Simulation summary

Within rev-vdW-DF2//r2SCAN+rVV10, the removal of one surface atom as CuI2(g) on Cu(111) surface carrying 4.6 adsorbed iodine atoms per nm², with no termination before adsorption (0.66 nm² supercell) (remark: not checked against measurements; an upper bound) is found to have a lowest-energy removal cost among the sites examined, any ligands taken off the surface of 4.74 eV. Within RPBE//r2SCAN+rVV10, the removal of one surface atom as RuF4(g) on initially bare Ru(0001), after adsorbing 15.9 F per nm² (0.76 nm² cell) (remark: not checked against measurements; an upper bound) is found to have a lowest-energy removal cost among the sites examined, any ligands taken off the surface of -0.71 eV. Within RPBE//r2SCAN+rVV10, the removal of one surface atom as Ni(g) on O/NiAl(110) with 8.7 O atoms nm⁻² adsorbed on the originally clean surface (0.92 nm² supercell) (remark: not checked against measurements; a rebuilt layer, which a real surface needn't reach; an upper bound; r2SCAN+rVV10's magnetism here may be an artefact) is found to have a lowest-energy removal cost among the sites examined, any ligands taken off the surface of 3.80 eV. The removal of one surface atom as ZnF2(g) on amorphous InGaZnO4 with 7.7 HF nm⁻² adsorbed on the clean surface (1.16 nm² supercell) was studied in r2SCAN+rVV10 (remark: not checked against measurements; a rebuilt layer, which a real surface needn't reach; an upper bound; one patch of a glass that a learned potential made), where its lowest-energy removal cost among the sites examined, any ligands taken off the surface equals 4.03 eV. The removal of one surface atom as Ti(g) on initially bare TiN(111), ending in Ti, after replacing 1.1 N per nm² by 3 Cl each (0.93 nm² supercell) was studied in RPBE//r2SCAN+rVV10 (remark: not checked against measurements; an upper bound; its electronic state is in doubt), where its lowest-energy removal cost among the sites examined, any ligands taken off the surface equals 5.62 eV. The removal of one surface atom as SiF4(g) on Si0.5Ge0.5(100)-(2×1), initially with one H on each dimer atom, in which 4.9 H per nm² have been swapped for F (1.23 nm² supercell) was studied in RPBE//r2SCAN+rVV10 (remark: not checked against measurements; a rebuilt layer, which a real surface needn't reach; an upper bound; one random arrangement of the alloy), where its lowest-energy removal cost among the sites examined, any ligands taken off the surface equals 1.45 eV. Within rev-vdW-DF2//r2SCAN+rVV10, the removal of one surface atom as AlO(g) on Al(100) surface carrying 3.1 adsorbed oxygen atoms per nm², with no termination before adsorption (1.27 nm² supercell) (remark: not checked against measurements; a rebuilt layer, which a real surface needn't reach; an upper bound) is found to have a lowest-energy removal cost among the sites examined, any ligands taken off the surface of 5.87 eV. The removal of one surface atom as NH3(g) on initially clean β-Si3N4(10-10) surface after adsorption of 6.8 HF molecules per nm² (1.32 nm² supercell) was studied in rev-vdW-DF2//r2SCAN+rVV10 (remark: not checked against measurements; a rebuilt layer, which a real surface needn't reach; an upper bound), where its lowest-energy removal cost among the sites examined, any ligands taken off the surface equals 0.55 eV. Within rev-vdW-DF2//r2SCAN+rVV10, the removal of one surface atom as SiF4(g) on rearranged form of amorphous SiO2 with F, after adsorbing 4.1 HF per nm² (1.45 nm² cell) (remark: not checked against measurements; a rebuilt layer, which a real surface needn't reach; an upper bound; one patch of a glass that a learned potential made) is found to have a lowest-energy removal cost among the sites examined, any ligands taken off the surface of 0.87 eV. The removal of one surface atom as SiF(g) on Si(110), with one H on each top Si atom, after replacing 7.2 H per nm² by F (1.25 nm² cell) was studied in RPBE//r2SCAN+rVV10 (remark: not checked against measurements; an upper bound), where its lowest-energy removal cost among the sites examined, any ligands taken off the surface equals 4.43 eV. Within rev-vdW-DF2//r2SCAN+rVV10, the removal of one surface atom as InCl(g) on initially bare InP(110) surface at HCl coverage of 0.7 nm⁻² (1.47 nm² supercell) (remark: not checked against measurements; an upper bound) is found to have a lowest-energy removal cost among the sites examined, any ligands taken off the surface of 2.20 eV. Within r2SCAN+rVV10, the removal of one surface atom as AlI3(g) on initially bare RuAl(110), after adsorbing 8.0 I per nm² (1.00 nm² cell) (remark: not checked against measurements; an upper bound; r2SCAN+rVV10's magnetism here may be an artefact) is found to have a lowest-energy removal cost among the sites examined, any ligands taken off the surface of 4.25 eV. The removal of one surface atom as CH(g) on clean C(100)-(2×1) surface of diamond, with symmetric dimers, after uptake of 7.9 H atoms/nm² (1.01 nm² supercell) was studied in RPBE//r2SCAN+rVV10 (remark: not checked against measurements; an upper bound; its electronic state is in doubt; r2SCAN+rVV10's magnetism here may be an artefact), where its lowest-energy removal cost among the sites examined, any ligands taken off the surface equals 9.81 eV. The removal of one surface atom as PtCl2(g) on Pt(111) surface carrying 5.0 adsorbed chlorine atoms per nm², with no termination before adsorption (0.80 nm² supercell) was studied in RPBE//r2SCAN+rVV10 (remark: not checked against measurements; an upper bound), where its lowest-energy removal cost among the sites examined, any ligands taken off the surface equals 2.25 eV. Within r2SCAN+rVV10, the removal of one surface atom as H2O(g) on hydroxylated rutile SnO2(110), with 4.7 terminal OH and 4.7 bridging OH per nm², after adsorbing 0.8 HF per nm² (1.29 nm² supercell) (remark: not checked against measurements; an upper bound; sensitive to the slab's thickness) is found to have a lowest-energy removal cost among the sites examined, any ligands taken off the surface of 0.71 eV. The removal of one surface atom as NH3(g) on initially bare AlN(10-10) surface at HBr coverage of 6.5 nm⁻² (0.93 nm² supercell) was studied in r2SCAN+rVV10 (remark: not checked against measurements; an upper bound), where its lowest-energy removal cost among the sites examined, any ligands taken off the surface equals 3.87 eV. Within r2SCAN+rVV10, the removal of one surface atom as TiCl4(g) on HCl-adsorbed rutile TiO2(110) (surface density 7.8 HCl nm⁻², no preadsorbed species) (1.15 nm² supercell) (remark: not checked against measurements; a rebuilt layer, which a real surface needn't reach; an upper bound; sensitive to the slab's thickness) is found to have a lowest-energy removal cost among the sites examined, any ligands taken off the surface of 1.53 eV. Within RPBE//r2SCAN+rVV10, the removal of one surface atom as IrCl3(g) on Ir(111), with a quarter layer of O in fcc hollows (2×2), after adsorbing 7.9 Cl per nm² (1.02 nm² supercell) (remark: not checked against measurements; an upper bound) is found to have a lowest-energy removal cost among the sites examined, any ligands taken off the surface of 0.69 eV. The removal of one surface atom as H2O(g) on initially clean bixbyite In2O3(111) after adsorption of 6.8 HF/nm² (1.78 nm² supercell) was studied in rev-vdW-DF2//r2SCAN+rVV10 (remark: not checked against measurements; a rebuilt layer, which a real surface needn't reach; an upper bound), where its lowest-energy removal cost among the sites examined, any ligands taken off the surface equals 0.91 eV. Within rev-vdW-DF2//r2SCAN+rVV10, the removal of one surface atom as MoO3(g) on monolayer MoS2, after replacing 8.6 S per nm² by O (1.40 nm² cell) (remark: not checked against measurements; an upper bound; its electronic state is in doubt) is found to have a lowest-energy removal cost among the sites examined, any ligands taken off the surface of 10.50 eV. The removal of one surface atom as Ge(g) on clean p(2×2)-reconstructed Ge(100) surface with asymmetric (buckled) dimers after uptake of 18.8 O atoms/nm² (1.28 nm² supercell) was studied in HSE06//r2SCAN+rVV10 (remark: not checked against measurements; a rebuilt layer, which a real surface needn't reach; an upper bound), where its lowest-energy removal cost among the sites examined, any ligands taken off the surface equals 3.99 eV. Within rev-vdW-DF2//r2SCAN+rVV10, the removal of one surface atom as Mo(g) on Mo(100) surface carrying 2.5 adsorbed fluorine atoms per nm², with no termination before adsorption (0.79 nm² supercell) (remark: not checked against measurements; a rebuilt layer, which a real surface needn't reach; an upper bound; r2SCAN+rVV10's magnetism here may be an artefact) is found to have a lowest-energy removal cost among the sites examined, any ligands taken off the surface of 7.01 eV. Within HSE06//r2SCAN+rVV10, the removal of one surface atom as H2O(g) on aminated m-HfO2(001) (3.8 μ-NH2/nm², 3.8 μ-OH/nm²) + 3.8 adsorbed HCl/nm² (1.05 nm² supercell) (remark: not checked against measurements; a rebuilt layer, which a real surface needn't reach; an upper bound; the starting surface has a lower form) is found to have a lowest-energy removal cost among the sites examined, any ligands taken off the surface of 1.89 eV. Within HSE06//r2SCAN+rVV10, the removal of one surface atom as AlCl3(g) on initially bare a-Al2O3 after replacement of 7.2 O/nm² with Cl (2 Cl per O replaced) (1.11 nm² supercell) (remark: not checked against measurements; a rebuilt layer, which a real surface needn't reach; an upper bound; one patch of a glass that a learned potential made) is found to have a lowest-energy removal cost among the sites examined, any ligands taken off the surface of 0.61 eV.